Simulation summary

wurtzite GaN (No. 186), As substituting for N paired with a N vacancy defect (AsN–VN), charge 0, spin 1/2, about Cs symmetry, nucleus: Ga with 4 N at 1.92 to 1.94 Å, 6.19 Å from the atom with the most spin
functional: r2SCAN on HSE06 geometries
remark: the isotropic part lacks core polarization; in a test radical the isotropic part was over 25% off the all-electron value
A_iso(⁶⁹Ga): 64.4 MHz
⁶⁹Ga anisotropic hyperfine parameter b (A∥ = a + 2b): 5.32 MHz

β-Ga2O3 (No. 12), N substituting for O paired with an O vacancy defect (NO–VO), charge +2, spin 1/2, on the O site with 4 Ga at a mean 2.01 Å and the O site with 3 Ga at a mean 1.87 Å, about C1 symmetry, nucleus: Ga with 3 O at 1.84 to 1.87 Å and 1 N at 1.89 Å, 1.89 Å from the atom with the most spin
functional: PBEsol on HSE06 geometries
remark: the isotropic part lacks core polarization
A_iso(⁶⁹Ga): -111 MHz
⁶⁹Ga anisotropic hyperfine parameter b (A∥ = a + 2b): 2.77 MHz

zinc-blende GaAs, As vacancy defect (VAs), charge +2, spin 1/2, about C3v symmetry, nucleus: Ga with 4 As at 2.45 to 2.49 Å, 3.84 Å from the atom with the most spin, mean of 6 alike
functional: hybrid DFT (HSE06)
remark: this charge is never the stable one; the isotropic part lacks core polarization
A_iso(⁶⁹Ga): 32.0 MHz
⁶⁹Ga anisotropic hyperfine parameter b (A∥ = a + 2b): 1.54 MHz

quartz (SiO2) (No. 154), C substituting for O paired with Ga substituting for Si (CO–GaSi), charge -1, spin 1, about C1 symmetry, nucleus: Ga with 3 O at 1.81 to 1.82 Å and 1 C at 1.89 Å, part of the defect, 1.89 Å from the atom with the most spin
functional: DD-PBE0 on HSE06 geometries
remark: the isotropic part lacks core polarization
A_iso(⁶⁹Ga): -102 MHz
⁶⁹Ga anisotropic hyperfine parameter b (A∥ = a + 2b): -5.01 MHz